Mg2CaBa3 (P4/mmm) by PBEsol (remark: without LO-TO splitting) → highest zone-center phonon 158 cm-1
FeCs2F5 (P4/mmm) by r²SCAN+rVV10 → largest spin moment on one atom 4.118 μB